Q: What does DFT (r2SCAN) give for the Ba-Sr-Zn-In compound BaSr$_3$Zn$_4$In$_4$ [Pm]?
A: The mean distance from Ba to its 16 nearest neighbours is 3.698 Å and the mean distance from Sr to its 16 nearest neighbours is 3.653 Å.